Computed values

| Compound | Space group | Case | Theory | Remark | Result |
|---|---|---|---|---|---|
| ZnGeAsP | I2_12_12_1, no. 24 | electron carriers | r2SCAN + spin-orbit coupling | - | Seebeck coefficient at 300 K and a carrier concentration of 1e+18 cm⁻³ -440 μV K⁻¹; Seebeck coefficient at 300 K and a carrier concentration of 1e+19 cm⁻³ -258 μV K⁻¹; Seebeck coefficient at 300 K and a carrier concentration of 1e+20 cm⁻³ -127 μV K⁻¹; Seebeck coefficient at 300 K and a carrier concentration of 1e+21 cm⁻³ -49 μV K⁻¹ |
| Nd2Ti2O5S2 | I4/mmm | electrons | hybrid DFT (HSE06) | - | Seebeck coefficient at 300 K and a carrier concentration of 1e+18 cm⁻³ -560 μV K⁻¹; Seebeck coefficient at 300 K and a carrier concentration of 1e+19 cm⁻³ -362 μV K⁻¹; Seebeck coefficient at 300 K and a carrier concentration of 1e+20 cm⁻³ -171 μV K⁻¹; Seebeck coefficient at 300 K and a carrier concentration of 1e+21 cm⁻³ -30 μV K⁻¹ |
| As2S3 | C2/m | electrons | r2SCAN + spin-orbit coupling | The undoped crystal's own electrons and holes change the coefficient by 10 μV/K or more up to 10¹⁸ per cm³ at 900 K, and the second set's often at heavier doping and lower temperature too. Those values hang on the gap, and on giving electrons and holes the same relaxation time. r2SCAN usually makes a gap too narrow. HSE06 gives these bands a gap of 1.42 eV | Seebeck coefficient at 300 K and a carrier concentration of 1e+18 cm⁻³ -561 μV K⁻¹; Seebeck coefficient at 300 K and a carrier concentration of 1e+19 cm⁻³ -364 μV K⁻¹; Seebeck coefficient at 300 K and a carrier concentration of 1e+20 cm⁻³ -178 μV K⁻¹; Seebeck coefficient at 300 K and a carrier concentration of 1e+21 cm⁻³ -29 μV K⁻¹ |
| CaMgGe | P-62m | holes | HSE06 + spin-orbit coupling | - | Seebeck coefficient at 300 K and a carrier concentration of 1e+18 cm⁻³ 352 μV K⁻¹; Seebeck coefficient at 300 K and a carrier concentration of 1e+19 cm⁻³ 179 μV K⁻¹; Seebeck coefficient at 300 K and a carrier concentration of 1e+20 cm⁻³ 71 μV K⁻¹; Seebeck coefficient at 300 K and a carrier concentration of 1e+21 cm⁻³ 32 μV K⁻¹ |
| zirconium titanate | I4_1/a, no. 88 | electron carriers | r2SCAN + spin-orbit coupling | - | Seebeck coefficient at 300 K and a carrier concentration of 1e+18 cm⁻³ -737 μV K⁻¹; Seebeck coefficient at 300 K and a carrier concentration of 1e+19 cm⁻³ -538 μV K⁻¹; Seebeck coefficient at 300 K and a carrier concentration of 1e+20 cm⁻³ -340 μV K⁻¹; Seebeck coefficient at 300 K and a carrier concentration of 1e+21 cm⁻³ -144 μV K⁻¹ |
| YbMg2Sb2 (ytterbium magnesium antimonide) | P-3m1, no. 164 | hole carriers | HSE06 + spin-orbit coupling | - | Seebeck coefficient at 300 K and a carrier concentration of 1e+18 cm⁻³ 320 μV K⁻¹; Seebeck coefficient at 300 K and a carrier concentration of 1e+19 cm⁻³ 151 μV K⁻¹; Seebeck coefficient at 300 K and a carrier concentration of 1e+20 cm⁻³ 64 μV K⁻¹; Seebeck coefficient at 300 K and a carrier concentration of 1e+21 cm⁻³ 37 μV K⁻¹ |
| ZnSiN2 | I-42d | electrons | r2SCAN + spin-orbit coupling | - | Seebeck coefficient at 300 K and a carrier concentration of 1e+18 cm⁻³ -386 μV K⁻¹; Seebeck coefficient at 300 K and a carrier concentration of 1e+19 cm⁻³ -206 μV K⁻¹; Seebeck coefficient at 300 K and a carrier concentration of 1e+20 cm⁻³ -76 μV K⁻¹ |
| CaZnGe (calcium zinc germanide) | P-6m2, no. 187 | hole carriers | r2SCAN + spin-orbit coupling | The undoped crystal's own electrons and holes change the coefficient by 10 μV/K or more up to 10²¹ per cm³ at 300 K, up to 10²¹ at 600 K and up to 10²¹ at 900 K, and the second set's often at heavier doping and lower temperature too. Those values, of which some even have their sign reversed, hang on the overlap, and on giving electrons and holes the same relaxation time. r2SCAN can close a real gap. HSE06 gives these bands no gap | Seebeck coefficient at 300 K and a carrier concentration of 1e+18 cm⁻³ -10 μV K⁻¹; Seebeck coefficient at 300 K and a carrier concentration of 1e+19 cm⁻³ -10 μV K⁻¹; Seebeck coefficient at 300 K and a carrier concentration of 1e+20 cm⁻³ -10 μV K⁻¹; Seebeck coefficient at 300 K and a carrier concentration of 1e+21 cm⁻³ 5 μV K⁻¹ |
| laurionite-type lead hydroxide bromide | - | hole carriers | HSE06 + spin-orbit coupling | - | Seebeck coefficient at 300 K and a carrier concentration of 1e+18 cm⁻³ 634 μV K⁻¹; Seebeck coefficient at 300 K and a carrier concentration of 1e+19 cm⁻³ 436 μV K⁻¹; Seebeck coefficient at 300 K and a carrier concentration of 1e+20 cm⁻³ 242 μV K⁻¹; Seebeck coefficient at 300 K and a carrier concentration of 1e+21 cm⁻³ 77 μV K⁻¹ |
| LiSrBS3 | Pnma | holes | r2SCAN + spin-orbit coupling | - | Seebeck coefficient at 300 K and a carrier concentration of 1e+18 cm⁻³ 677 μV K⁻¹; Seebeck coefficient at 300 K and a carrier concentration of 1e+19 cm⁻³ 480 μV K⁻¹; Seebeck coefficient at 300 K and a carrier concentration of 1e+20 cm⁻³ 287 μV K⁻¹; Seebeck coefficient at 300 K and a carrier concentration of 1e+21 cm⁻³ 117 μV K⁻¹ |
| CaRu2As2 (calcium ruthenium arsenide) | I4/mmm, no. 139 | hole carriers | r2SCAN + spin-orbit coupling | The undoped crystal's own electrons and holes change the coefficient by 10 μV/K or more up to 10²¹ per cm³ at 300 K, up to 10²¹ at 600 K and up to 10²¹ at 900 K, and the second set's often at heavier doping and lower temperature too. Those values, of which some even have their sign reversed, hang on the overlap, and on giving electrons and holes the same relaxation time. r2SCAN can close a real gap. HSE06 gives these bands no gap | Seebeck coefficient at 300 K and a carrier concentration of 1e+18 cm⁻³ -2 μV K⁻¹; Seebeck coefficient at 300 K and a carrier concentration of 1e+19 cm⁻³ -2 μV K⁻¹; Seebeck coefficient at 300 K and a carrier concentration of 1e+20 cm⁻³ -2 μV K⁻¹; Seebeck coefficient at 300 K and a carrier concentration of 1e+21 cm⁻³ -2 μV K⁻¹ |
| Ca4P2Se | Fd-3m, no. 227 | electron carriers | HSE06 + spin-orbit coupling | - | Seebeck coefficient at 300 K and a carrier concentration of 1e+18 cm⁻³ -388 μV K⁻¹; Seebeck coefficient at 300 K and a carrier concentration of 1e+19 cm⁻³ -199 μV K⁻¹; Seebeck coefficient at 300 K and a carrier concentration of 1e+20 cm⁻³ -63 μV K⁻¹ |
| rubidium chromate | Pnma, no. 62 | hole carriers | r2SCAN + spin-orbit coupling | The holes are so heavy that they may hop rather than move in bands, which the calculation assumes | Seebeck coefficient at 300 K and a carrier concentration of 1e+18 cm⁻³ 776 μV K⁻¹; Seebeck coefficient at 300 K and a carrier concentration of 1e+19 cm⁻³ 578 μV K⁻¹; Seebeck coefficient at 300 K and a carrier concentration of 1e+20 cm⁻³ 382 μV K⁻¹; Seebeck coefficient at 300 K and a carrier concentration of 1e+21 cm⁻³ 195 μV K⁻¹ |
| KAlAs2O7 | P-1 | holes | r2SCAN + spin-orbit coupling | The holes are so heavy that they may hop rather than move in bands, which the calculation assumes | Seebeck coefficient at 300 K and a carrier concentration of 1e+18 cm⁻³ 714 μV K⁻¹; Seebeck coefficient at 300 K and a carrier concentration of 1e+19 cm⁻³ 515 μV K⁻¹; Seebeck coefficient at 300 K and a carrier concentration of 1e+20 cm⁻³ 318 μV K⁻¹; Seebeck coefficient at 300 K and a carrier concentration of 1e+21 cm⁻³ 128 μV K⁻¹ |
| Au3ScO6 | P-1 | holes | HSE06 + spin-orbit coupling | - | Seebeck coefficient at 300 K and a carrier concentration of 1e+18 cm⁻³ 586 μV K⁻¹; Seebeck coefficient at 300 K and a carrier concentration of 1e+19 cm⁻³ 389 μV K⁻¹; Seebeck coefficient at 300 K and a carrier concentration of 1e+20 cm⁻³ 202 μV K⁻¹; Seebeck coefficient at 300 K and a carrier concentration of 1e+21 cm⁻³ 90 μV K⁻¹ |
| Mg(H2PO4)2·4H2O | P-1, no. 2 | hole carriers | HSE06 + spin-orbit coupling | The holes are so heavy that they may hop rather than move in bands, which the calculation assumes | Seebeck coefficient at 300 K and a carrier concentration of 1e+18 cm⁻³ 738 μV K⁻¹; Seebeck coefficient at 300 K and a carrier concentration of 1e+19 cm⁻³ 540 μV K⁻¹; Seebeck coefficient at 300 K and a carrier concentration of 1e+20 cm⁻³ 340 μV K⁻¹; Seebeck coefficient at 300 K and a carrier concentration of 1e+21 cm⁻³ 129 μV K⁻¹ |